Simulation summary

A surface Hf atom (bonded to 4 O and 4 F; 2.4 Å below the adsorbate-free surface's top heavy atom) beside reacted AlHMe2 (split into CH3Al (on F) and CH4 (with no bond to the surface)) on fluorinated monoclinic HfO2(-111), with 18.3 F per nm² (coverage 0.76 per nm²) was studied in r²SCAN ΔSCF on r²SCAN+rVV10 geometries (remark: its lab check passed, but had no case like this; the surface is metastable, as it has a lower form; other products may be lower; less sure, as electrons probably drifted into a level that the hole pulls down; less sure for a transition metal in a compound), where its core-level Hf 4f7/2 binding-energy shift (relative to the substrate's own line) equals -0.86 eV and its final-state (screening) part of the Hf 4f7/2 shift (relative to the substrate's own line) equals -0.71 eV.